DFT results

r2SCAN meta-GGA gives a substitutional Be impurity at the Ti site in tetragonal TiTaN2 (I41/amd) (ordered phase of the alloy) (remark: not checked against measurements) a solution energy (against bulk Be and bulk Ti) of 1.74 eV.
r2SCAN+rVV10 gives the reaction SbH* → Sb* + H* (decomposition of an adsorbed fragment; the group's H moves to a surface Ge atom that is bonded to its site) bridging neighbouring atoms of two dimers in one row (Ge and Ge) on otherwise clean Si(001)-2×1, with its top layer of Ge (2.36 nm² cell) (remark: a state with two lone dangling bonds may have a lower, spin-polarized form) a change in the cell's outward dipole (with the products adsorbed, from the surface before the step) of -0.01 e Å.
r2SCAN with semicore states gives an In atom (bonded to 6 O at 2.10 to 2.32 Å) in In-Zn-O in the amorphous phase (In:Zn at. ratio 1:5) (no defects, quench #6) (remark: such values missed their lab check, which had only other elements; a learned potential made the glass) a quadrupole coupling C_Q of ¹¹⁵In of 189 MHz.
PBEsol on r2SCAN geometries gives Zr migration by the vacancy mechanism in MoSi2 (I4/mmm) (on Mo's site, paired with a vacancy of Mo) (remark: not checked against measurements; may not be converged with the cell's size) a solute-vacancy binding energy (positive if they attract) of 0.09 eV.
harmonic transition-state theory on RPBE//rev-vdW-DF2 predicts that the elementary step HCHO* → HCO* + H* on Cl-covered Rh(111) with 6.0 preadsorbed Cl atoms per nm² (slab area 1.01 × 10⁻¹⁴ cm² per cell) (remark: any barrier to entering the layer is left out) has a log10 of the reaction probability per collision from the gas (300 °C, if the layer doesn't block it) of -7.3.
PBEsol ΔSCF on r2SCAN+rVV10 geometries gives a surface Al atom (bonded to 3 N, and to C of the adsorbate; level with the adsorbate-free surface's top heavy atom; one of 2 alike) beside adsorbed RuCp2 (with a ligand detached from its metal) on clean (10-10) surface of AlN (coverage 1.08 × 10¹⁴ cm⁻²) (remark: its lab check passed, but had no case like this; partly dissociated, with a bond stretched by over 18%) a core-level Al 2p3/2 binding-energy shift (relative to the substrate's own line) of 0.38 eV.
r2SCAN+rVV10 predicts that the reaction O-H* + SiMe3(OMe) → O-SiMe3* + MeOH (first ligand exchange) on m-HfO2(-111) surface with mixed hydroxylation, 2.3 bridging and 2.3 terminal OH per nm² (slab model with a 1.31 nm² lateral cell) (remark: this method missed its lab check on barriers; the barrier may be largely the molecule's release from another site; the path ends above the lowest product, and the step's own rise may be far lower; the saddle covers only part of the step) has an overall barrier (largest rise from any state to a later one, desorption included) of 1.36 eV.
r2SCAN+rVV10 predicts that an anatase cell of 16 TiO2 units with 1 Mg and 2 Sb occupying Ti positions (most favorable arrangement found, C2 symmetry, no external stress) (remark: not checked against measurements) has a calculated band gap of 2.75 eV.
HSE06 ΔSCF on r2SCAN+rVV10 geometries gives a surface F atom (bonded to Ga, and to Si of the adsorbate; 0.1 Å below the adsorbate-free surface's top heavy atom) beside reacted SiMe3Cl (split into C3H9Si (on F) and Cl (on Ga)) on fluorinated β-Ga2O3(010), with 2.9 terminal F and 8.7 bridging F per nm² (coverage 0.73 per nm²) (remark: its lab check passed, but had no case like this; the surface is metastable, as it has a lower form; other products may be lower) a core-level F 1s binding energy (from the vacuum level of the adsorbate-free surface, calibrated to one measured line) of 692.82 eV.
DFT-LDA predicts that GdScO3 perovskite ((110)-oriented film under -2% biaxial strain, Pnma phase, pseudocubic axes with a ≤ b) (remark: not checked against measurements) has a lattice constant a of 3.930 Å, a lattice constant b of 3.930 Å, a lattice constant c of 3.826 Å, a volume per formula unit of 59.02 Å³, a mean bond angle at the anions that join octahedra of 141.1 degrees and a largest deviation of a cell angle from 90° of 3.0 degrees.
ωB97M-V/SMD//B3LYP-D4 predicts that the third transition state in the aqueous cleavage of the Si-N bond of Si(NH2)3-N(SiH3)2 (a cluster model of silicon nitride) by water (helped by acetic acid) (3 further explicit waters, etchant at 1 mol/L, associative path; at this point: H transfer) has a Si-N Wiberg bond order (bond to the leaving group) of 0.49, an intrinsic atomic orbital charge on the central Si of 1.70 e and an intrinsic atomic orbital charge on the leaving N of -1.22 e.
HSE06 hybrid DFT gives a substitutional Ca impurity at the Si site in 4H-SiC (4H polytype, quasi-cubic silicon site, +1 charge state, spin-3/2, approximately Cs symmetry) (remark: a state with opposed spins is lower; the ground state is unsure) a net spin on all the C atoms of 2.71 electrons, a net spin on all the Ca atoms of 0.22 electrons and a net spin on all the Si atoms of 0.07 electrons.
r2SCAN meta-GGA predicts that an O atom (neighbours Ga at 1.79 Å (which has 3 O), In at 2.04 Å (4 O), Zn at 2.09 Å (3 O); 1.66 Å from the defect) at an O vacancy holding one H (charge 0; as H on metal; the missing O was bonded to 1 Ga and 2 Zn; nearest metals Zn at 1.6 Å, Zn at 2.0 Å, Ga at 2.3 Å, In at 3.1 Å and Ga at 3.4 Å) in amorphous In-Ga-Zn oxide (In:Ga:Zn = 5:1:3) (remark: not checked against measurements; a learned potential made the glass; it may ionize in a larger cell; this form is never the stable one in HSE06) has an isotropic ¹⁷O hyperfine coupling of -63.0 MHz, a principal ¹⁷O hyperfine value (smallest in size) of -49.4 MHz, a principal ¹⁷O hyperfine value (middle in size) of -50.6 MHz and a principal ¹⁷O hyperfine value (largest in size) of -89.1 MHz.
ωB97X-D3(BJ) gives the gas-phase reaction SnCl4 + CH3SH → Sn(CH3S)Cl3 + HCl an activation entropy at 298 K and 1 bar (from separated reactants, singlet path) of -153.5 J/(mol K) and a zero-point contribution to the activation enthalpy (from separated reactants, singlet path) of -4.5 kJ/mol.
optB86b-vdW on r2SCAN geometries predicts that Rh diffusion via vacancies in orthorhombic TiSi (Pnma) (substituting for Si, with an Si vacancy partner, cell setting b < c < a) (remark: not checked against measurements; an upper bound; activation energies built on it missed their lab check) has a migration barrier (along [010]) of 2.14 eV, a upper bound on the migration barrier (in all three dimensions) of 2.80 eV and a top of the highest hop in which the guest moves (above the lowest guest-vacancy pair) of 1.57 eV.
B3LYP-D4/C-PCM gives the third transition state in the aqueous cleavage of the Ge-N bond of GeF3-NHGe(OH)3 (a cluster model of the oxidised surface of a nitride of Ge) by H3PO4 (3 further explicit waters, etchant at 1 mol/L, associative path; at this point: Ge-O forms) a Ge-N distance (bond to the leaving group) of 2.008 Å, a magnitude of the imaginary frequency of 65 cm-1, a Ge-O distance (forming bond) of 3.160 Å and an angle between the forming bond and the bond to the leaving group of 77 degrees.
LAK on r2SCAN geometries gives an O atom (bonded to 1 In, 1 Ga and 1 Zn; 3.46 Å from the defect) at interstitial H (charge -1; as a hydroxyl; nearest metals Zn at 2.3 Å, Zn at 2.3 Å, Zn at 2.6 Å, Zn at 2.7 Å and In at 2.8 Å) in In-Ga-Zn oxide (amorphous, 1:3:6 metal atomic ratio) (remark: such values missed their lab check; a learned potential made the glass; metals trap two of the electrons, and in HSE06 such forms are almost never as stable as charge +1) a quadrupole coupling C_Q of ¹⁷O of 4.32 MHz.
DFT (PBEsol) predicts that Ga on Co's site next to a vacancy of Co in hcp Co (P63/mmc) (in the lowest form on its migration path) has a local moment on the solute of -0.1 μB and a change in the total moment from the defect of -4.3 μB.
HSE06 hybrid DFT gives a substitutional Fe impurity at the La site in A-type La2O3 (charge +1, spin 3, about Cs symmetry, nucleus: O with 1 Fe at 1.91 Å and 3 La at 2.50 to 2.62 Å, 1.91 Å from the atom with the most spin) an isotropic ¹⁷O hyperfine coupling a of -7.82 MHz, an axial ¹⁷O hyperfine coupling b (A∥ = a + 2b) of -0.98 MHz, a quadrupole coupling eQVzz/h of ¹⁷O of -1.67 MHz, a field-gradient asymmetry η of 0.51, a net spin on the atom (in its Voronoi cell) of 0.183 electrons and a net s spin on the atom (in its PAW sphere) of 0.006 electrons.
r2SCAN meta-GGA gives O_i in a-In-Ga-O (In:Ga = 1:1) (relative to (1/2)O2 with EF at the CB minimum, site whose relaxed q = 0 state is a peroxy group, bonds in Å: first O to Ga 1.91 and In 2.38, second O to In 2.12 and 2.13) (remark: a learned potential made the glass; not checked against measurements, and a related check on crystals missed; a single hole may be bound too weakly; one site in one model) a formation energy (charge -1) of 0.45 eV.
ωB97X-D3(BJ) gives gaseous AsMe2(OiPr) (name: isopropoxydimethylarsine) a As-C distance (center to ligand) of 1.945 Å, a As-O distance of 1.801 Å, a C-As-C angle of 96 degrees, a smallest C-As-O angle of 95 degrees and a largest C-As-O angle of 98 degrees.
RPBE//r2SCAN+rVV10 predicts that the reaction N(surface) + 3/2 Cl2(g) → 3 Cl(surface) + 1/2 N2(g) on ZrN(100), bare before modification, with each of 2.4 N per nm² replaced by 3 Cl (periodic surface cell, 0.84 nm² in area) (remark: not checked against measurements) has a mean reaction energy (from zero up to this coverage) of -4.90 eV.
LAK with a full core hole on r2SCAN geometries predicts that an O atom (neighbours Ga at 1.86 Å (which has 4 O), Ga at 1.90 Å (5 O), In at 2.14 Å (6 O)) in In-Ga-Zn oxide (amorphous, 2:2:1 metal atomic ratio) (defect-free, melt-quenched sample 6, broadened by 1 eV, energy scale aligned to the experimental peak of ZnO) (remark: such values missed their lab check; a learned potential made the glass) has an onset of the O K-edge absorption (where the cross-section reaches 0.25 Mb) of 532.26 eV, a centroid of the O K-edge absorption (over 528 to 548 eV) of 538.78 eV, a peak energy of the O K-edge absorption (1st of 3 peaks) of 534.1 eV, a peak energy of the O K-edge absorption (2nd of 3 peaks) of 537.5 eV and a peak energy of the O K-edge absorption (3rd of 3 peaks) of 545.4 eV.
TASK gives an O vacancy with added N near the interface of Al2SiO5 on GaN(0001) (0.8 Å into the amorphous Al2SiO5 from interface 1, the Ga face, (0001), of GaN against Al2SiO5) (remark: one site in one model; shallow levels aren't counted) a stable charge with the Fermi level at the VBM of GaN of 2 e and a stable charge with the Fermi level at the CBM of GaN of -1 e.